Within DFT (r2SCAN), GdCu₄In(111) surface [F4̄3m, no. 216] is found to have a γ_surf of 1.5 J/m^2.

Within r2SCAN+rVV10, Te₃Se(112) surface [C2/m, no. 12] (remark: perhaps lowered by a distortion) is found to have a γ_surf of 0.3 J/m^2.

Within DFT (r2SCAN), the (11-22) surface of C40 NbSi2 [P6222] is found to have a γ_surf of 2.2 J/m^2.

ScIrGe(101) surface [Pnma, no. 62] was studied in DFT (r2SCAN), where its γ_surf equals 1.6 J/m^2.

Within r2SCAN+rVV10, the (010) surface of Ag16RhSn7Te8S16 [P1] is found to have a γ_surf of 0.5 J/m^2.

ScGeTe₄(011) surface [Cmc2₁, no. 36] was studied in r2SCAN+rVV10, where its γ_surf equals 0.3 J/m^2.

Within r2SCAN+rVV10, Hg₄TeSe₃(210) surface [Pmn2₁, no. 31] (remark: perhaps lowered by a distortion) is found to have a γ_surf of 0.2 J/m^2.

Within DFT (r2SCAN), Ca₇ZnZr₈(BO₃)₁₆(011̄2) surface [R3̄, no. 148] is found to have a γ_surf of 0.8 J/m^2.

Within r2SCAN+rVV10, Ca₂LaSnN(110) surface [P4/mmm, no. 123] is found to have a γ_surf of 1.1 J/m^2.

Within DFT (r2SCAN), Ir₇Sn₄B₃(213̄0) surface [P6₃/m, no. 176] is found to have a γ_surf of 1.6 J/m^2.

ScFe₂BC(010) surface [Cmcm, no. 63] was studied in DFT (r2SCAN), where its γ_surf equals 2.3 J/m^2.

Within DFT (r2SCAN), the (211) surface of ZnTe [F-43m] is found to have a γ_surf of 0.5 J/m^2. As measured, ZnTe (F-43m) has a surface energy of 0.56 J/m² ((110) face, fracture energy, fracture experiments).

Within DFT (r2SCAN), Mg₂V₂O₇(100) surface [C2/c, no. 15] is found to have a γ_surf of 0.8 J/m^2.

SnSi₃(101) surface [P4̄m2, no. 115] was studied in r2SCAN+rVV10 (remark: may be polar), where its γ_surf equals 1.2 J/m^2.

YbAu₂In(111) surface [Fm3̄m, no. 225] was studied in DFT (PBEsol) (remark: perhaps lowered by a distortion), where its γ_surf equals 1.0 J/m^2.

Within r2SCAN+U+rVV10, the (21-30) surface of Rb3Mo2Cl9 [P63/mmc] is found to have a γ_surf of 0.2 J/m^2.

BaMo₃Se₃(123̄0) surface [P6₃/m, no. 176] was studied in DFT (r2SCAN) (remark: perhaps lowered by a distortion), where its γ_surf equals 0.5 J/m^2.

NdCd(110) surface [Pm3̄m, no. 221] was studied in DFT (r2SCAN), where its γ_surf equals 0.9 J/m^2.

The (0001) surface of ZnWN2 [P63mc] was studied in r2SCAN+rVV10, where its γ_surf equals 2.3 J/m^2.

Within r2SCAN+rVV10, the (111) surface of NbW [Cmmm] is found to have a γ_surf of 3.2 J/m^2.

Within DFT (r2SCAN), the (10-11) surface of Zr6ON [R-3] is found to have a γ_surf of 1.9 J/m^2.

The (112) surface of ZnInGaO4 [Cmcm] was studied in DFT (r2SCAN), where its γ_surf equals 1.1 J/m^2.

The (211) surface of TlAgTe [Pnma] was studied in r2SCAN+rVV10, where its γ_surf equals 0.5 J/m^2.

Within DFT (r2SCAN), Mg₃RuO₆(112̄3) surface [R3̄, no. 148] is found to have a γ_surf of 1.1 J/m^2.

Within r2SCAN+rVV10, GaN(101̄0) surface is found to have a γ_surf of 2.1 J/m^2.

Within DFT (r2SCAN), Sr₈Zr₇WO₂₄(011̄) surface [P1̄, no. 2] is found to have a γ_surf of 1.4 J/m^2.

Within DFT (r2SCAN), Nb₃Mo₂Ru(102) surface [P4/mmm, no. 123] is found to have a γ_surf of 2.9 J/m^2.

Within r2SCAN+rVV10, RbPdCd₃(100) surface [Imma, no. 74] (remark: perhaps lowered by a distortion) is found to have a γ_surf of 0.6 J/m^2.

The (11-22) surface of LaPt2B [P6222] was studied in DFT (r2SCAN), where its γ_surf equals 1.4 J/m^2.

RbB₃O₅(120) surface [P2₁2₁2₁, no. 19] was studied in DFT (r2SCAN), where its γ_surf equals 0.6 J/m^2.

Within DFT (r2SCAN), Hf₃TiV₈(203̄) surface [Cm, no. 8] is found to have a γ_surf of 2.1 J/m^2.

Within DFT (r2SCAN), PbSnTe₂(110) surface [P4/mmm, no. 123] is found to have a γ_surf of 0.2 J/m^2.